Simulation summary

We ran DSH on Ba1 Cu1 Se3 Y1 in Cmcm, #63 and found that its calculated largest eigenvalue gap in the neighborhood of the Fermi level is 2.501 eV and its calculated gap between the highest occupied and lowest unoccupied levels is 2.501 eV.
When neutral Va(N) (site 4 of 4) in In1 N8 Sc4 Y3 in P-4m2, #115 (32-atom supercell, elemental reference states) is calculated with r2SCAN+D3(BJ), the formation energy E_f is 3.30 eV.